| crystal | symmetry | functional | V/N [Å³/atom] |
|---|---|---|---|
| Ba$_4$O$_5$Pb | I4, No. 79 | SevenNet-l3i5 (machine-learned potential) | 21.5 |